First-principles data

HgMg3S3Te (P3m1, trigonal)
functional: DFT-PBEsol
V/N: 26 A^3/atom